DFT results

Crystal & Symmetry & System & Functional & Remark & Result \\
\hline
a-InGaZnO (In:Ga:Zn = 4:2:3) & - & O atom (bonded to 2 In and 2 Zn; 2.49 Å from the defect) at an O vacancy holding one H (charge -1; as H on metal; the missing O was bonded to 3 In and 1 Zn; nearest metals In at 1.9 Å, In at 2.2 Å, In at 2.2 Å, In at 2.4 Å and Zn at 2.9 Å) & LAK on r2SCAN geometries & such values missed their lab check; a learned potential made the glass; it may ionize in a larger cell; metals trap two of the electrons, and in HSE06 such forms are almost never as stable as charge +1; the sign means little, as η is near 1 & nuclear quadrupole coupling constant C_Q of ¹⁷O 2.71 MHz \\
Si–O cleavage reaction Si(CH$_3$)(OH)$_2$–OSiH$_3$ + F⁻ + NH$_4$⁺ in water (cluster model of low-k OSG) & - & associative route in 1 M pre-associated etchant with 3 extra explicit solvent waters & LC-ωPBE-D3(BJ)/SMD//B3LYP-D4 & this method missed its lab check & ΔG(separated reactants → reactant complex) at 25 °C 14.8 kJ/mol; first transition-state free energy referenced to the reactants at infinite separation (silicon–fluorine bond formation, 25 °C) 56.8 kJ/mol; free energy of the adduct intermediate relative to the isolated reactants at 25 °C 43.5 kJ/mol; ΔG‡(TS2) with respect to the separated reactants for Si–O bond scission at 25 °C 71.6 kJ/mol; ΔG$_{PC}$ relative to isolated reactants (T = 25 °C) 34.1 kJ/mol \\
amorphous InGaZnO4 of low density (5.24 g/cm³) & - & Ga atom (bonded to 4 O; 3.33 Å from the defect) at an O vacancy holding one H (charge +1; as H on metal; the missing O was bonded to 1 In, 1 Ga and 1 Zn; nearest metals Zn at 1.8 Å, In at 2.0 Å, Ga at 2.8 Å, Zn at 3.0 Å and Zn at 3.3 Å) & LAK on r2SCAN geometries & such values missed their lab check; a learned potential made the glass; the structure isn't a minimum in HSE06 & nuclear quadrupole coupling constant C_Q of ⁷¹Ga 13.5 MHz \\
alpha-aluminum oxide & - & substitutional Ir impurity at the Al site (IrAl), total spin moment of 1 μB in the +1 charge state and 0 μB in the 0 charge state & HSE06 hybrid DFT & such energies were too low in their lab check & vertical luminescence energy for conduction-band electron capture, initial defect charge +1 4.73 eV; vertical optical transition energy for electron ionization at q = 0 6.72 eV; vertical transition energy for radiative hole capture, initial charge state 0 1.39 eV; vertical photoionization energy for hole emission from charge state +1 3.38 eV \\
gas-phase protolysis Rh(C2H4)2Cp + N2H4 → Rh(NH2NH)(C2H4)2 + CpH & - & - & transition-state theory with Eckart tunneling on PBE0-D3(BJ)//ωB97X-D3(BJ) & the same calculation in ωB97M-V missed its lab check on rates & log₁₀ of the rate coefficient in cm³ molecule⁻¹ s⁻¹ at 100 °C in the high-pressure limit -33.4; log₁₀ of the rate coefficient in cm³ molecule⁻¹ s⁻¹ at 200 °C in the high-pressure limit -29.5; log₁₀ of the rate coefficient in cm³ molecule⁻¹ s⁻¹ at 300 °C in the high-pressure limit -26.9; log₁₀ of the rate coefficient in cm³ molecule⁻¹ s⁻¹ at 400 °C in the high-pressure limit -25.1 \\
Si(100)-(2×1):Cl with Cl–Si–Si–Cl dimers & - & surface Si atom (bonded to 3 Si, and to C of the adsorbate; 1.9 Å below the adsorbate-free surface's top heavy atom) beside reacted HfCp2Me2 (split into C11H13ClHf (with Cl from the slab, with no bond to the surface) and CH3 (on Si)), coverage = 0.85/nm2 & r2SCAN ΔSCF on r2SCAN+rVV10 geometries & its lab check passed, but had no case like this; other products may be lower & Si 2p3/2 XPS binding energy referred to the vacuum level of the surface before adsorption and calibrated to a single measured peak 105.07 eV; XPS chemical shift of Si 2p3/2 from the substrate component 0.14 eV; initial-state part of BE(Si 2p3/2) − BE(substrate Si 2p3/2) -0.10 eV; screening component of the substrate-referenced silicon 2p3/2 binding-energy shift 0.24 eV \\
TiCl$_4$ + SiH$_2$Cl$_2$ → Ti(SiHCl$_2$)Cl$_3$ + HCl (silylation, gas phase) & - & - & ωB97X-D3(BJ) & - & newly formed Ti–Si bond distance in product 1 2.50 Å; first-product Mayer bond order for the newly created Ti–Si bond 0.93; Ti Hirshfeld charge (first product) 0.35 e; interatomic distance R(H-Cl) of the newly created bond in the second product 1.28 Å; Mayer bond order of the second product's new hydrogen–chlorine bond 0.99 \\
Ge(100)-(2×1), with one OH and one H on each dimer, and every OH on the same side of the row & - & band of the Ge-O stretch of OH bonded to Ge (one mode per cell) at the reacting site before the step O-H* + MoO2Cl2 → O-MoO2Cl* + HCl, 1.3 nm² cell & DFT (PBEsol) & - & harmonic normal-mode frequency 629 cm⁻¹ \\
a vacancy of S in free-standing monolayer 2H-WS2 & - & - & HSE06 hybrid DFT & such sites, shapes and spins missed their lab check & N_↑ − N_↓ (q = 0) 0.0 μB; N_↑ − N_↓ (q = -1) 1 μB \\
adsorbed Ta(C$_2$H$_5$)Cl$_4$ + adsorbed H → adsorbed TaCl$_4$ + adsorbed C$_2$H$_6$ on Al-terminated Al$_3$Ta(110) & - & - & rev-vdW-DF2 & - & stretched Ta-C bond length in the TS geometry (bond breaking) 2.50 Å; C–H distance in the transition state, forming bond 1.41 Å; abs(ν$_{imag}$) at the TS, rigid slab 731 cm⁻¹; net Bader charge of the adsorbate at the transition state -1.88 e; ZPVE correction to the forward barrier height 0.02 eV \\
Nb (niobium) & Im$\bar{3}$m & substitutional Y solute on the Nb site at a coherent (112) twin boundary, translated along the interface relative to the ideal geometry & RPBE on r2SCAN geometries & not checked against measurements; the reference site may not be converged & segregation energy at the site closest to the fault plane (negative = bound) -0.204 eV \\
Ru(0001) surface with a 1/4 ML p(2×2) oxygen adlayer in hcp hollow sites & - & Cl atom (in Cl3Ti; bonded to Ti, and to Ru of the surface; one of 2 alike) of the adsorbed product of the step TiCl4 → TiCl3* + Cl*, coverage = 0.99/nm2 & RPBE ΔSCF on r2SCAN+rVV10 geometries & not checked against measurements; the product may have lower forms & Cl 2p3/2 XPS chemical shift referenced to Cl bonded to Ti in the free TiCl$_4$ molecule after addition of the adsorbate-free surface's work function -2.68 eV \\
a-HfO$_2$ with an OH site density of 6.7 sites/nm² & - & reaction PCl3 → PCl2* + Cl*, simulation cell cross-section 1.19 nm² & rev-vdW-DF2//r2SCAN+rVV10 & not checked against measurements; one patch of a glass that a learned potential made; other bonds change too & energy of the adsorbed products relative to the separated reactants -1.75 eV \\
the reaction CH3O* → HCHO* + H* on Ni/Si-terminated NiSi(111) & - & - & r2SCAN+rVV10//rev-vdW-DF2 & the same calculation in rev-vdW-DF2 missed its lab check & energy barrier for the surface reaction from the adsorbed initial state 1.59 eV \\
O vacancy near the interface of a-SiO$_2$ on ML MoS$_2$ & - & 2-coordinated site (all Si) in amorphous SiO$_2$, 2.7 Å away from interface 1 & HISS & one site in one model; a metastable level in HSE06; not converged with the cell's size; the same calculation in HSE06 missed its lab check & +2/+1 transition energy above the valence-band top of single-layer MoS$_2$ 0.37 eV \\
bare W(110) & - & reaction [C4H7O]* + HfCp2Me2 → Me* + [C4H7O]Hf(C5H5)2Me* (HfCp2Me2 = bis(cyclopentadienyl)dimethylhafnium) at a full inhibitor layer of butanal (bound by butanal → C4H7O* + ½ H2; 4.0 per nm²), less one molecule per cell,, 1.48 nm² cell & r2SCAN+rVV10 & - & Bader charge of the reacting W atom at the transition state 0.52 e; Bader charge of the reacting O atom at the transition state -1.19 e; Bader charge of the reacting Hf atom at the transition state 2.15 e; Bader charge of the reacting C atom at the transition state -0.45 e \\